{"formula": "Bi4Te2Se(11-20)", "sg": "R-3m, no. 166", "case": "11.0 Å thick layer", "xc": "PBE", "theoretical E_gap [eV]": 0.0}
{"formula": "titania", "sg": "P6_222, no. 180", "xc": "PBEsol+U", "theoretical smallest valence-to-conduction band gap at the same k-point [eV]": 3.683, "observed": "TiO2 (anatase, I41/amd): smallest direct gap 3.5 eV"}
{"formula": "gallium aluminum nitride Ga2AlN3", "sg": "Imm2, no. 44", "case": "Hg_Ga center, substituted fraction x = 1/10", "xc": "r²SCAN", "lattice parameter a [Å]": 3.169, "length of lattice vector b [Å]": 9.521, "unit cell dimension c [Å]": 4.514, "doped-site bond distance d_avg, averaged over the 4 nearest neighbours [Å]": 2.218, "per-atom volume change ΔV/V0 [%]": 2.746}
{"formula": "alpha-KHF2", "sg": "I4/mcm", "xc": "GW (G₀W₀@PBEsol)", "theoretical E_gap [eV]": 11.3}
{"formula": "ordered NiS0.5Se0.5(11-20)", "sg": "P-6m2, no. 187", "case": "3.6 Å thick layer", "xc": "PBE", "surface energy per unit area [J m-2]": 0.1}
{"formula": "Li2ZnGe2O6", "sg": "P2", "xc": "RPBE", "formation enthalpy [eV per atom]": -1.6}
{"formula": "cobalt nickel sulfide CoNi2S4", "sg": "I4_1/amd, no. 141", "xc": "r²SCAN", "density of states within about 0.4 eV of the Fermi energy [states/eV per atom]": 0.451}
{"formula": "NiSb2", "sg": "Pnnm", "case": "(010) surface, 12.7 Å film", "xc": "SevenNet-l3i5 (machine-learned potential)", "surface energy per unit area [J m-2]": 0.6}
{"formula": "cesium silver chloride CsAgCl2", "sg": "P4/nmm, no. 129", "xc": "PBE", "formation enthalpy [eV per atom]": -1.3}
{"formula": "intermetallic Pt2Al3", "sg": "P-3m1, no. 164", "case": "Ga_Al center (11-fold site), doped at 1 in 27, biaxially strained by -0.8% in the (0001) plane", "xc": "SevenNet-0 (machine-learned potential)", "substitution energy [eV]": 0.5}
{"formula": "K2WBrCl5", "sg": "I4mm, no. 107", "xc": "r²SCAN", "remark": "doubtful", "density of states within about 0.4 eV of the Fermi energy [states/eV per atom]": 0.753}
{"formula": "intermetallic Li2RhPtGa4", "sg": "R-3m, no. 166", "case": "Pd_Rh center, biaxial ε∥ = +2% in (0001) ({111} in cubic indices), 25% Pd", "xc": "r²SCAN", "density of states within about 0.4 eV of the Fermi energy [states/eV per atom]": 0.292}
{"formula": "In3Al3SbP2As3", "sg": "P31m", "case": "(10-10) surface, 12.4 Å film", "xc": "PBE", "remark": "doubtful: it includes the strain energy of another functional's geometry", "surface energy per unit area [J m-2]": 0.5}
{"formula": "CaBe2As2", "sg": "P-3m1", "case": "(11-20) surface, 7.7 Å film", "xc": "r²SCAN", "EA [eV]": 2.6}
{"formula": "zirconium tantalum carbide ZrTaC2", "sg": "P4/mmm, no. 123", "case": "(110) surface, 6.9 Å thick layer", "xc": "PBEsol", "work function φ [eV]": 3.2}
{"formula": "In2Sc4AlN7", "sg": "Imm2", "xc": "PET-OMat-S (machine-learned potential)", "max. Γ phonon freq. (computed cell) [cm^-1]": 658.7}
{"formula": "Ge2SiC", "sg": "P3m1, no. 156", "case": "Sb_Ge center (next to 1 C), substituted fraction x = 1/18", "xc": "LDA", "substitution energy [eV]": 1.9}
{"formula": "TaAsP", "sg": "C2/m, no. 12", "xc": "r2SCAN+rVV10", "density of states within about 0.2 eV of the Fermi energy [states/eV per atom]": 0.084}
{"formula": "zinc-blende ZnS", "sg": "F-43m, no. 216", "case": "Br_S center, 6.25% Br doping", "xc": "PBEsol", "lattice parameter a [Å]": 5.411, "doped-site bond distance d_avg, averaged over the 4 nearest neighbours [Å]": 2.630, "per-atom volume change ΔV/V0 [%]": 3.155}
{"formula": "HfSSe", "sg": "Cm", "xc": "PBE+D3(BJ)", "theoretical E_gap [eV]": 0.5}
{"formula": "Janus SnSSe", "case": "2D sheet, 3L", "xc": "HSEsol", "remark": "doubtful", "ionization potential [eV]": 6.2}
{"formula": "ordered Ge0.2Si0.8C", "sg": "I-4m2, no. 119", "xc": "HSE06@PBE", "theoretical widest DOS gap near the Fermi level EF [eV]": 2.281, "theoretical occupied-unoccupied gap [eV]": 2.281}
{"formula": "yttrium nickel silicide YNi2Si2", "sg": "I4/mmm, no. 139", "case": "(100) surface, 6.0 Å thick layer", "xc": "r²SCAN", "theoretical E_gap [eV]": 0.0}
{"formula": "In2GaP2As(010)", "sg": "Imm2, no. 44", "case": "8.2 Å thick layer", "xc": "PBE0@PBE", "EA [eV]": 3.4}
{"formula": "HfSiC2", "sg": "P3m1, no. 156", "case": "N_C center (next to 1 Hf and 3 Si), substituted fraction x = 1/18", "xc": "PBE", "remark": "doubtful: it includes the strain energy of another functional's geometry", "substitution energy [eV]": -0.7}
{"formula": "yttrium indium gallium oxide YIn2GaO6", "sg": "R3, no. 146", "case": "Ga_i[0] center, 40-atom supercell, elemental reference states", "xc": "LDA", "remark": "doubtful: it includes the strain energy of another functional's geometry", "formation enthalpy [eV]": 2.6}
{"formula": "ordered HfSSe0.5Te0.5", "sg": "P3m1, no. 156", "case": "Te_i[0] center, 24-atom supercell, elemental reference states", "xc": "PET-OMAD-S (machine-learned potential)", "remark": "doubtful: it includes the strain energy of another functional's geometry", "formation enthalpy [eV]": 2.2}
{"formula": "ordered W0.8Mo0.2(0001)", "sg": "R-3m, no. 166", "case": "4.5 Å thick layer", "xc": "EAM (force field)", "surface energy per unit area [J m-2]": 3.4}
{"formula": "orthorhombic Ti3Sn", "xc": "PET-OMAD-S (machine-learned potential)", "formation enthalpy [eV per atom]": -0.3}
{"formula": "ordered RbCd4As0.5P2.5", "sg": "P2/m, no. 10", "xc": "PBE", "density [g/cm³]": 5.111, "⟨dNN⟩ [Å]": 2.742, "lattice parameter a [Å]": 7.675, "length of lattice vector b [Å]": 4.431, "unit cell dimension c [Å]": 12.68, "cell angle beta (conventional cell) [deg]": 101.6}
{"formula": "ordered Hf0.5Zr0.5Si0.5Ge0.5O4", "sg": "I-4, no. 82", "xc": "MACE-MPA-0+D3(BJ) (machine-learned potential)", "elastic stiffness coefficient c44 [GPa]": 78.42, "max. Γ phonon freq. (computed cell) [cm^-1]": 806.7, "mixing enthalpy with respect to I-4 HfZrGe2O8 and I-4 HfZrSi2O8 [meV atom⁻¹]": 3.657, "Hill-averaged Poisson ratio": 0.316, "polycrystalline longitudinal sound velocity [km s⁻¹]": 7.261, "speed of sound (shear waves, polycrystal) [km s⁻¹]": 3.770}
{"formula": "ordered In0.6Ga0.4P0.4As0.6(11-20)", "sg": "R3m, no. 160", "case": "6.2 Å thick layer", "xc": "PBEsol", "ionization potential [eV]": 5.1}